PBEsol+DMFT run on WCo5 [P-62m], Ta substituting for W, 1 in 6 finished: maximum long-time d-shell magnetic moment in the paramagnetic phase = 0.362 μ_B, max. instantaneous d moment = 1.502 μ_B
PBEsol+DMFT run on Zr2Rh2Au(1 0 0) surface [P4/mbm, #127], 3.7 Å slab finished: maximum long-time d-shell magnetic moment in the paramagnetic phase = 0.135 μ_B, max. instantaneous d moment = 1.244 μ_B, quasiparticle mass renormalization = 1.076
PBEsol+DMFT run on Ti5In3 [Cmmm, #65] finished: maximum long-time d-shell magnetic moment in the paramagnetic phase = 0.493 μ_B, max. instantaneous d moment = 1.710 μ_B
PBEsol+DMFT run on Rh2WO6 [P42/mnm] finished: maximum long-time d-shell magnetic moment in the paramagnetic phase = 0.000 μ_B, max. instantaneous d moment = 1.064 μ_B
PBEsol+DMFT run on Sc4FeCo3 [I4/mmm, #139] finished: maximum long-time d-shell magnetic moment in the paramagnetic phase = 0.370 μ_B, max. instantaneous d moment = 1.681 μ_B, quasiparticle mass renormalization = 1.383
PBEsol+DMFT run on Y2MnSe4 [Fd-3m], neutral Se interstitial, 28-atom cell finished: maximum long-time d-shell magnetic moment in the paramagnetic phase = 4.815 μ_B, max. instantaneous d moment = 4.835 μ_B
PBEsol+DMFT run on Ni6AgS8 [R-3] finished: maximum long-time d-shell magnetic moment in the paramagnetic phase = 0.137 μ_B, max. instantaneous d moment = 1.084 μ_B
PBEsol+DMFT run on chalcopyrite silver gallium sulfide, Pd-on-Ag substitution, with 12.5% palladium finished: maximum long-time d-shell magnetic moment in the paramagnetic phase = 0.694 μ_B, max. instantaneous d moment = 0.908 μ_B
PBEsol+DMFT run on CdFe2O4 [I41/amd] finished: maximum long-time d-shell magnetic moment in the paramagnetic phase = 4.734 μ_B, max. instantaneous d moment = 4.758 μ_B
PBEsol+DMFT run on Ni6ZnSn [P-6m2, #187] finished: maximum long-time d-shell magnetic moment in the paramagnetic phase = 0.167 μ_B, max. instantaneous d moment = 0.987 μ_B
PBEsol+DMFT run on V3Al [Pm-3n], Ge substituting for Al, 25% Ge finished: maximum long-time d-shell magnetic moment in the paramagnetic phase = 0.442 μ_B, max. instantaneous d moment = 1.934 μ_B
PBEsol+DMFT run on Sr2CuO2ClI [I4mm], (100) surface, 4.0 Å film finished: maximum long-time d-shell magnetic moment in the paramagnetic phase = 0.871 μ_B, max. instantaneous d moment = 0.947 μ_B
PBEsol+DMFT run on Rh2Co3(10-11) surface [R-3m, #166], 4.5 Å slab finished: maximum long-time d-shell magnetic moment in the paramagnetic phase = 1.461 μ_B, max. instantaneous d moment = 1.843 μ_B, quasiparticle mass renormalization = 2.902
PBEsol+DMFT run on NiAl6(10-11) surface [R-3, #148], 13.8 Å slab finished: maximum long-time d-shell magnetic moment in the paramagnetic phase = 0.052 μ_B, max. instantaneous d moment = 0.993 μ_B, quasiparticle mass renormalization = 1.063
PBEsol+DMFT run on NiIn2Te4 [I-4, #82], Fe-on-Ni substitution, substitution level 1/5 finished: maximum long-time d-shell magnetic moment in the paramagnetic phase = 3.168 μ_B, max. instantaneous d moment = 3.248 μ_B
PBEsol+DMFT run on Zr3VTe8 [R-3m, #166] finished: maximum long-time d-shell magnetic moment in the paramagnetic phase = 2.007 μ_B, max. instantaneous d moment = 2.531 μ_B
PBEsol+DMFT run on MnRuCoSn [F-43m, #216] finished: maximum long-time d-shell magnetic moment in the paramagnetic phase = 3.565 μ_B, max. instantaneous d moment = 3.725 μ_B
PBEsol+DMFT run on Co2Pt5Ni3(1 0 0) surface [C2/m, #12], 4.1 Å slab finished: maximum long-time d-shell magnetic moment in the paramagnetic phase = 1.817 μ_B, max. instantaneous d moment = 2.005 μ_B
PBEsol+DMFT run on RhCo2 [Fd-3m, #227], neutral vacant Rh site, calculated in a cell of 24 atoms finished: maximum long-time d-shell magnetic moment in the paramagnetic phase = 0.961 μ_B, max. instantaneous d moment = 1.677 μ_B
PBEsol+DMFT run on MoOI4 [P1, #1] finished: maximum long-time d-shell magnetic moment in the paramagnetic phase = 0.232 μ_B, max. instantaneous d moment = 1.754 μ_B, quasiparticle mass renormalization = 1.094
PBEsol+DMFT run on BaRu2Sb2 [Fmmm] finished: maximum long-time d-shell magnetic moment in the paramagnetic phase = 0.041 μ_B, max. instantaneous d moment = 1.446 μ_B, quasiparticle mass renormalization = 1.121
PBEsol+DMFT run on Fe2Ir4Pt3 [C2/m, #12] (remark: not the ground state) finished: maximum long-time d-shell magnetic moment in the paramagnetic phase = 2.153 μ_B, max. instantaneous d moment = 2.558 μ_B
PBEsol+DMFT run on K2BaMnV2O8 [P-3m1, #164], neutral Mn on the vanadium site, calculated in a cell of 28 atoms finished: maximum long-time d-shell magnetic moment in the paramagnetic phase = 4.799 μ_B, max. instantaneous d moment = 4.821 μ_B
PBEsol+DMFT run on MnNi5Sb [P4/mmm], neutral Sb vacancy, 28-atom cell finished: maximum long-time d-shell magnetic moment in the paramagnetic phase = 3.468 μ_B, max. instantaneous d moment = 3.643 μ_B
PBEsol+DMFT run on AuNiSb [F-43m, #216], neutral interstitial B atom, calculated in a cell of 24 atoms finished: maximum long-time d-shell magnetic moment in the paramagnetic phase = 0.064 μ_B, max. instantaneous d moment = 0.964 μ_B
PBEsol+DMFT run on TaCo2Al [Fm-3m] finished: maximum long-time d-shell magnetic moment in the paramagnetic phase = 0.497 μ_B, max. instantaneous d moment = 1.457 μ_B
PBEsol+DMFT run on HfNbMnCo [F-43m, #216] finished: maximum long-time d-shell magnetic moment in the paramagnetic phase = 0.639 μ_B, max. instantaneous d moment = 1.824 μ_B
PBEsol+DMFT run on Mn2N [P-31m] finished: maximum long-time d-shell magnetic moment in the paramagnetic phase = 2.592 μ_B, max. instantaneous d moment = 3.078 μ_B
PBEsol+DMFT run on HfZrTi2N4 [P4/mmm], neutral Hf vacancy, 32-atom cell finished: maximum long-time d-shell magnetic moment in the paramagnetic phase = 0.121 μ_B, max. instantaneous d moment = 1.423 μ_B
PBEsol+DMFT run on rubidium copper trifluoride (RbCuF3) [P4/mbm, #127] finished: maximum long-time d-shell magnetic moment in the paramagnetic phase = 0.959 μ_B, max. instantaneous d moment = 0.982 μ_B
PBEsol+DMFT run on MnCu4In [P6_3mc, #186] finished: maximum long-time d-shell magnetic moment in the paramagnetic phase = 3.719 μ_B, max. instantaneous d moment = 3.819 μ_B
PBEsol+DMFT run on MnPdNiAu [I-4m2, #119] finished: maximum long-time d-shell magnetic moment in the paramagnetic phase = 3.843 μ_B, max. instantaneous d moment = 3.943 μ_B